First-principles data

clean Ir(111) surface, surface Ir atom (bonded to H and 9 Ir, and to Al of the adsorbate; 0.1 Å above the adsorbate-free surface's top heavy atom) beside the adsorbed product of the step AlHMe2 → AlMe2* + H*, adsorbed at a surface density of 0.98 × 10¹⁴ per cm² / r²SCAN ΔSCF on r²SCAN+rVV10 geometries (remark: its lab check passed, but had no case like this; the product may have lower forms) / core-level Ir 4f7/2 binding energy (from the Fermi level, calibrated to one measured line) 60.36 eV / core-level Ir 4f7/2 binding-energy shift (relative to the substrate's own line) -0.45 eV / initial-state part of the Ir 4f7/2 shift (relative to the substrate's own line) -0.58 eV / final-state (screening) part of the Ir 4f7/2 shift (relative to the substrate's own line) 0.13 eV